Crystal, Space group, Case, Theory, Remark, Result
InGaZnO₄ quenched into the amorphous state at 270 K ps⁻¹, -, "O atom (bonded to 3 Ga; 3.15 Å from the defect) at interstitial H (charge +1; as a hydroxyl; nearest metals Zn at 2.3 Å, Zn at 2.4 Å, Ga at 2.5 Å, Ga at 2.8 Å and In at 3.2 Å)", LAK on r²SCAN geometries, such values missed their lab check; a learned potential made the glass, quadrupole coupling C_Q of ¹⁷O 5.65 MHz
surface reaction CF₂_ads → CF_ads + F_ads on single-crystal Ru(0001), -, -, optB88-vdW//rev-vdW-DF2, not checked against measurements, reaction energy (each species adsorbed separately) -1.30 eV
Σ67 (337)[1-10] symmetric tilt grain boundary in fcc Au, -, -, r²SCAN + Landauer transport, this method missed its lab check; a lower structure may exist; may depend on the cell's size; the boundary changed form in its last relaxation, specific resistance 0.104 fΩ m²; mean electron reflection probability 8.31 %; Landauer conductance per area 0.7992 ×10¹⁵ S/m²
surface reaction NiO(CH₂CHCH₂)_ads → Ni(CH₂CHCH₂)_ads + O_ads on single-crystal Ni(111), -, -, RPBE//rev-vdW-DF2, the saddle has no imaginary mode on a rigid slab, activation barrier from the adsorbed reactant 0.41 eV
oxygen vacancy in TiN(001)/amorphous HfO₂/TiN(001) capacitor stack with 5.2 nm⁻² of additional oxygen, -, "2.1 Å from the outermost atomic plane of the electrode at interface 1, coordinated by 1 Hf and 1 Ti, 8.6×10¹³ cm⁻²", LAK, one site in one model; not checked against measurements, "formation energy at the electrode's Fermi level (against O2 molecules) 3.88 eV; scavenging energy to move this site's O into the electrode (negative if favourable) (on an inner site of the electrode's N, which is pushed towards the interface or into it) 4.50 eV; energy to move this site's O to the nearer interface (negative if favourable) 2.08 eV"
gaseous C5H10Si (SMILES C#C[Si](C)(C)C), -, "from the crystal with space group P21, 6 formula units per primitive cell", rev-vdW-DF2, -, dipole moment 0.46 D; lowest harmonic wavenumber 114 cm-1; mean Si-C bond length 1.868 Å
amorphous In-Ga-Zn-O (In:Ga:Zn = 1:1:4), -, "O atom (bonded to 3 Zn; to 4 Zn without the defect; 3.25 Å from the defect) at an O vacancy (charge 0; the missing O was bonded to 1 Ga and 2 Zn; nearest metals Ga at 1.5 Å, Zn at 1.7 Å, Zn at 1.7 Å, Zn at 3.4 Å and Zn at 3.4 Å)", HSE06 on r²SCAN geometries, such values missed their lab check; a learned potential made the glass, quadrupole coupling C_Q of ¹⁷O 4.34 MHz
amorphous-phase AlN, -, "reaction Al-N + H2O → Al-OH + H-N of one molecule with one Al-N bond, one site picked for a low TS, d(Al–N) = 2.04 Å, CN(attacked Al) = 4 N, CN(leaving N) = 4 Al, ∠Al–N–Al = 87°, 114°, 116° to the bond", rev-vdW-DF2 on r²SCAN+rVV10 geometries, not checked against measurements; a learned potential made the glass; the search is unsure in glasses with a metal, energy of the molecule beside the bond before it reacts (relative to the free gas and the empty glass) 0.18 eV
polar orthorhombic ZrO₂ (space group Pca2₁), -, "(101) layer strained biaxially by +3%, no domain walls, long axis as 1 and polarization direction as 3, fluorite taken as the nonpolar reference", r²SCAN+rVV10, not checked against measurements, elastic constant C44 72 GPa; elastic constant C55 31 GPa; elastic constant C66 90 GPa
gas-phase reaction MoO2Cl2(PH3) → MoO2Cl2 + PH3, -, -, ωB97M-V//PBE0-D3(BJ), this method missed its lab check, bond dissociation enthalpy at 298 K 16.5 kJ/mol; Gibbs energy of reaction at 298 K and 1 bar -26 kJ/mol; Gibbs energy of reaction at 500 K and 1 bar -56 kJ/mol; Gibbs energy of reaction at 700 K and 1 bar -85 kJ/mol
AuAl₂ (purple plague), "Fm3̄m, no. 225", one N atom captured by the Al monovacancy, r2SCAN, not checked against measurements, log10 of the vacancies per host atom needed to trap half of the N (100 °C) -18.0; log10 of the vacancies per host atom needed to trap half of the N (400 °C) -9.9; log10 of the vacancies per host atom needed to trap half of the N (800 °C) -6.1
HI adsorbed on Si-terminated PtSi(011) (axes b < a < c), -, -, optB88-vdW//rev-vdW-DF2, "the same calculation in rev-vdW-DF2 missed its lab check; some starts fell apart, so it may be short-lived", adsorption energy (negative if bound) -0.34 eV
clean Si0.5Ge0.5(001)-2×1, -, "band of the antisymmetric Si-Cl stretch of Cl bonded to Si (one mode per cell) at the reacting site after the step SiH2Cl2(g) → SiHCl2* + H* (at the two atoms of one dimer (bare Si and bare Si)), 2.5 nm² cell", r²SCAN+rVV10, "not checked against measurements; this method's intensities are noisy on Si and Ge, and weak ones by twofold or more; the product may have lower forms", "infrared intensity (per cell, field normal to the surface) 2.1 km/mol"
bare Mo(110), -, "tricarbonyl(cycloheptatriene)molybdenum adsorbed on a full inhibitor layer of trimethoxy(propyl)silane (bound by Si(nPr)(OMe)3 → SiC5H13O2* + CH2O* + ½ H2; 2.0 per nm²), less one molecule per cell,, 1.54 nm² cell", transition-state theory on optB88-vdW//r²SCAN+rVV10, not checked against measurements; a structure isn't fully relaxed; with estimated vibrations, Arrhenius activation energy of molecular desorption (250 °C) 2.12 eV; log10 of the rate constant of molecular desorption in s⁻¹ (150 °C) -4.0; log10 of the rate constant of molecular desorption in s⁻¹ (250 °C) 0.9; log10 of the rate constant of molecular desorption in s⁻¹ (350 °C) 4.2
aqueous [NbO(C2H3O2)(OH)3(H2O)]⁻, -, "distorted octahedral, singlet, ligand bound by 1 carboxyl O; ligand, in any protonation state: acetate", B3LYP-D4/C-PCM with no outer waters, -, highest harmonic wavenumber 3814 cm-1
cleavage of the Si–Si bond in the Si cluster model Si(OH)₃-SiH₃ by aqueous HF₂⁻, -, "2 additional explicit water molecules, 1 M etchant, associative mechanism", DLPNO-CCSD(T)/CBS//B3LYP-D4 plus ωB97M-V/SMD solvation, this method missed its lab check, "Gibbs energy barrier at 25 °C (largest rise from the reactants or any minimum reached first) 52.1 kJ/mol; log10 of the Eyring rate per bond in s⁻¹ (25 °C, 1 mol/L of etchant) 3.7"